DFT results

Calculations on Ca3HfRh4 (#123) with r2SCAN meta-GGA yield a bulk modulus of 94 GPa. With r2SCAN meta-GGA, we obtain for AuCu3-type HoGa3 a bulk modulus of 76 GPa. With r2SCAN meta-GGA, we obtain for ScNiPdIn (#216) a bulk modulus of 132 GPa. With r²SCAN+U, we obtain for CoWO3F2 (#63) a bulk modulus of 107 GPa. With r2SCAN meta-GGA, we obtain for Sc4CN (#10) a bulk modulus of 94 GPa. With r2SCAN meta-GGA, we obtain for TaVPt6 (#123) a bulk modulus of 259 GPa. With r2SCAN meta-GGA, we obtain for VMo5Si2 (P-4m2) a bulk modulus of 257 GPa. With r2SCAN meta-GGA, we obtain for LaMg2Ni2 (I4/mmm) a bulk modulus of 67 GPa. Calculations on Sc6MgIn (P4/mmm) with r2SCAN meta-GGA yield a bulk modulus of 58 GPa. Calculations on PrNiSi2 (Cmcm) with r2SCAN meta-GGA yield a bulk modulus of 120 GPa. Calculations on SrCu4F12 (#204) with r2SCAN meta-GGA yield a bulk modulus of 43 GPa. Calculations on LaCuIn (#189) with r2SCAN meta-GGA yield a bulk modulus of 66 GPa.